DFT results

Task: estimate the PET-OMat-S (machine-learned potential) result for the (110) surface plane of HfTi2 (C2/m) (d_slab = 8.8 Å).
Answer: surface energy 1.7 J/m²

Q: What does rVV10 give for an ultrathin sheet of MoTe4W (Pmma) (2L)?
A: The cleavage energy is 0.5 J/m².